compound, space group, system, method, remark, result, measured
HfTa2Ge6, C222, -2% biaxial strain in the (100) plane, PBEsol, -, electronic density of states near the Fermi level (within about 0.2 eV) 0.245 states/eV per atom; strain energy 17.53 meV atom⁻¹; mean in-plane normal stress in the tension-positive convention -8.810 GPa, -
YAl2Ge2, P-3m1, -, WC, -, electronic density of states near the Fermi level (within about 0.2 eV) 0.311 states/eV per atom, -
Nb1 O6 Sn1 Sr1 Ti1, F4̄3m, -, r2SCAN+rVV10, -, electronic density of states near the Fermi level (within about 0.2 eV) 0.263 states/eV per atom, -
In2HN, R3m, on the lattice of Li2HN, PBE+D3(BJ), -, electronic density of states near the Fermi level (within about 0.2 eV) 0.166 states/eV per atom; Fermi velocity averaged over the Fermi surface 3.605 10⁵ m/s, -
CGSe (CuGaSe₂), P4/mmm, -3% uniaxial strain along [001], PBE, -, electronic density of states near the Fermi level (within about 0.2 eV) 0.392 states/eV per atom; Fermi velocity averaged over the Fermi surface 7.447 10⁵ m/s, -
Cr2HF, P-4m2, at 3 GPa, PBE, not the ground state, electronic density of states near the Fermi level (within about 0.2 eV) 1.095 states/eV per atom; Fermi velocity averaged over the Fermi surface 1.692 10⁵ m/s; spin polarization near the Fermi level 65.43 %; largest local spin magnetic moment μ_spin 1.841 μB, -
Al2 C1 Hg1 Si1, P3m1, at 3 GPa, rSCAN, doubtful, electronic density of states near the Fermi level (within about 0.2 eV) 0.303 states/eV per atom, -
CsCl-type YZn, -, -1% biaxial strain in the (111) plane, PBE, -, electronic density of states near the Fermi level (within about 0.2 eV) 1.145 states/eV per atom; Fermi velocity averaged over the Fermi surface 2.960 10⁵ m/s; strain energy 1.986 meV atom⁻¹; mean in-plane normal stress in the tension-positive convention -1.364 GPa, -
Ga6 K1 Na3, I4mm, at 1.5 GPa, LDA, -, electronic density of states near the Fermi level (within about 0.2 eV) 0.071 states/eV per atom, -
Nb1 Re1 S4, P6̄m2, -, vdW-DF, -, electronic density of states near the Fermi level (within about 0.2 eV) 0.755 states/eV per atom, -
Fe4Pt, R-3m, on the lattice of Fe4Co, PBEsol, -, electronic density of states near the Fermi level (within about 0.2 eV) 0.953 states/eV per atom; spin polarization near the Fermi level -26.07 %; largest local spin magnetic moment μ_spin 2.550 μB, -
Cu3 Ga1 Ni3 Ta1, Pmmm, -, PBEsol, -, electronic density of states near the Fermi level (within about 0.2 eV) 0.953 states/eV per atom, -
NaTi2CSb, P4/mmm, -, PBEsol, -, electronic density of states near the Fermi level (within about 0.2 eV) 0.818 states/eV per atom, -
Al2 Si2 Sr1, P3̄m1, +1.5% biaxial strain in the (0001) plane, PBE, -, electronic density of states near the Fermi level (within about 0.2 eV) 0.148 states/eV per atom; strain energy 4.431 meV atom⁻¹; mean in-plane normal stress in the tension-positive convention 2.031 GPa, -
nickel (Ni), -, -, PBE, -, electronic density of states near the Fermi level (within about 0.2 eV) 1.700 states/eV per atom; Fermi velocity averaged over the Fermi surface 2.770 10⁵ m/s; spin polarization near the Fermi level -79.84 %; Voigt–Reuss–Hill shear modulus 93.20 GPa; VRH Young's modulus 241.2 GPa; single-crystal elastic constant C11 273.0 GPa, "shear modulus = 76 GPa (fcc), Young's modulus = 206 GPa (purity >98%), C11 = 246.5 GPa (single crystal, 293 K, adiabatic)"
Li2 Rh4 Sc1 Ta1, R3̄m, -, PW91, -, electronic density of states near the Fermi level (within about 0.2 eV) 0.456 states/eV per atom, -
Cr2 Si1, P3̄m1, -, r2SCAN, doubtful, electronic density of states near the Fermi level (within about 0.2 eV) 0.583 states/eV per atom; spin polarization near the Fermi level -95.21 %; largest local spin magnetic moment μ_spin 2.626 μB, -
PdFe, P-6m2, on the lattice of CoFe, revPBE, -, electronic density of states near the Fermi level (within about 0.2 eV) 1.194 states/eV per atom; Fermi velocity averaged over the Fermi surface 3.055 10⁵ m/s; spin polarization near the Fermi level 26.54 %; largest local spin magnetic moment μ_spin 2.124 μB, "unstrained PdFe (CuAu (L1_0) type, ordered, P4/mmm): ordered moment = 2.9 μB (for Fe, extrapolated to 0 K, neutron diffraction and magnetization)"
Ag3 Bi2 In3, Pm, +1% biaxial strain in the (001) plane, PBEsol, -, electronic density of states near the Fermi level (within about 0.2 eV) 0.399 states/eV per atom; strain energy -0.020 meV atom⁻¹; mean in-plane normal stress in the tension-positive convention -0.255 GPa, -
Pt1 Se3 Te1 Zr1, -, "free-standing 2D crystal, +1% biaxial strain in its plane", PBEsol, doubtful, electronic density of states near the Fermi level (within about 0.2 eV) 0.234 states/eV per atom, -
rock-salt hafnium(IV) carbide, -, -, vdW-DF2, -, electronic density of states near the Fermi level (within about 0.2 eV) 0.140 states/eV per atom, -
Ag1 Al1 As2 Ca1, Pmmm, -, PBE+SOC, -, electronic density of states near the Fermi level (within about 0.2 eV) 0.342 states/eV per atom, -
Ag1 Sn2, Fm3̄m, on the lattice of IrSn2, PBE, doubtful, electronic density of states near the Fermi level (within about 0.2 eV) 0.461 states/eV per atom; Fermi velocity averaged over the Fermi surface 11.12 10⁵ m/s, -
Cd1 In1 Se1 Te1, P4/mmm, +3% uniaxial strain along [110], PBE+rVV10L, -, electronic density of states near the Fermi level (within about 0.2 eV) 0.228 states/eV per atom; Fermi velocity averaged over the Fermi surface 11.21 10⁵ m/s, -
Al1 C2 Cu1 Mn6, P4/mmm, -, PBE, -, electronic density of states near the Fermi level (within about 0.2 eV) 0.714 states/eV per atom; spin polarization near the Fermi level -19.75 %; largest local spin magnetic moment μ_spin 2.662 μB, -
ReSTe, R3m, -, PBEsol, -, electronic density of states near the Fermi level (within about 0.2 eV) 0.742 states/eV per atom; Fermi velocity averaged over the Fermi surface 3.242 10⁵ m/s, -
Se1 Te3 V1 W1, P3m1, -1.2% biaxial strain in the (0001) plane, optB88-vdW, -, electronic density of states near the Fermi level (within about 0.2 eV) 0.214 states/eV per atom; spin polarization near the Fermi level -23.28 %; largest local spin magnetic moment μ_spin 0.952 μB, -
C5 Ta1 Ti4, R3̄m, -1.5% biaxial strain in the (0001) plane, PBEsol, -, electronic density of states near the Fermi level (within about 0.2 eV) 0.223 states/eV per atom; strain energy 8.954 meV atom⁻¹; mean in-plane normal stress in the tension-positive convention -9.515 GPa, -
C1 Si1 Sn1 Ta1, Pmm2, at 7.5 GPa, PBEsol, -, electronic density of states near the Fermi level (within about 0.2 eV) 0.506 states/eV per atom; Fermi velocity averaged over the Fermi surface 4.189 10⁵ m/s, -
Ge1 Hf1 Si3 Ti3, Pm, -0.8% biaxial strain in the (010) plane, PBEsol, -, electronic density of states near the Fermi level (within about 0.2 eV) 0.271 states/eV per atom; strain energy 1.991 meV atom⁻¹; mean in-plane normal stress in the tension-positive convention -2.301 GPa, -
indium(II) sulfide (InS), F4̄3m, -, r2SCAN+rVV10, -, electronic density of states near the Fermi level (within about 0.2 eV) 0.575 states/eV per atom; Fermi velocity averaged over the Fermi surface 4.703 10⁵ m/s, -
lanthanum hexaboride (LaB₆), Pm3̄m, -3% biaxial strain in the (111) plane, r2SCAN, -, electronic density of states near the Fermi level (within about 0.2 eV) 0.129 states/eV per atom; strain energy 21.04 meV atom⁻¹; mean in-plane normal stress in the tension-positive convention -10.92 GPa, -